Computed values

compound & symmetry & system & method & remark & formation energy [eV] \\
\hline
ScHfIrPd & F-43m & neutral Hf-on-Ir antisite, 32-atom cell, from the pure elements & DFT (r2SCAN) & - & 3.79 \\
CoPtNi$_{2}$Al$_{4}$ & #139 & neutral Co antisite on the Pt site, 32-atom supercell, elemental reference states & DFT (LDA) & doubtful: it includes the strain energy of another functional's geometry & 0.66 \\
Ti$_{7}$CN$_{6}$ & #12 & neutral N monovacancy (site 1 of 3), 42-atom supercell, elemental reference states & DFT (LDA) & doubtful: it includes the strain energy of another functional's geometry & 3.47 \\
TaWIr$_{6}$ & #123 & neutral Ta antisite on the Ir site (site 1 of 2), 32-atom supercell, elemental reference states & DFT (r2SCAN) & - & 0.26 \\